First-principles data

Crystal, Space group, Case, Functional, Remark, Result
"otherwise clean Si(001)-2×1, with its top layer of Ge", -, "reaction C(CH3)3* → H* + CH2C(CH3)2(g) (β-hydride elimination; the group's β H atom goes to a surface Ge atom that is two bonds from its site) at the two atoms of one dimer (Ge-C(CH3)3 and Ge-H), 2.36 nm² cell", r²SCAN+rVV10, "not checked against measurements; a spin crossing wasn't calculated; a state with two lone dangling bonds may have a lower, spin-polarized form", "activation barrier 1.90 eV; reverse barrier (from the adsorbed products) 1.07 eV; overall barrier (largest rise from any state to a later one, desorption included) 1.90 eV"
ferroelectric LiTaO3, R3c, "Sn on Ta's site, in the growth that favours it most, with chemical potentials relative to the elements of -3.41 eV for Sn and -8.51 eV for Ta", r²SCAN with HSE06 band edges, not checked against measurements, formation energy with Fermi level at valence band top (charge +3) -0.46 eV; formation energy with Fermi level at valence band top (charge +2) 0.66 eV; formation energy with Fermi level at valence band top (charge +1) 1.67 eV; formation energy with Fermi level at valence band top (charge -1) 3.06 eV; formation energy with Fermi level in mid gap 0.34 eV
amorphous oxide with a metal composition of In:Ga:Zn = 4:1:1, -, "O atom (bonded to 2 In and 1 Zn; to 3 In and 1 Zn without the defect; 2.56 Å from the defect) at interstitial H (charge -1; as H on metal; nearest metals In at 1.8 Å, In at 2.5 Å, In at 2.9 Å, Zn at 3.3 Å and Zn at 3.5 Å)", HSE06 on r²SCAN geometries, such values missed their lab check; a learned potential made the glass; usually not the lowest form at this charge; includes a lasting rearrangement of the glass, quadrupole coupling C_Q of ¹⁷O -3.95 MHz
"Si(111), with one H on each top Si atom, then modified (H replaced by F: 7.8 per nm²)", -, "recoil ejection of F from the surface, kick along the outward normal to the F atom, which has 1 F-Si bond to the surface and is outermost, 1.15 nm² cell at 0 K, one trajectory after a recoil of 6.778 eV", r²SCAN molecular dynamics, -, rise of the F (at 6.83 fs) 0.53 Å; rise of the F (at 15.28 fs) 1.06 Å; rise of the F (at 24.37 fs) 1.50 Å; rise of the F (at 38.71 fs) 2.03 Å; rise of the F (at 57.13 fs) 2.56 Å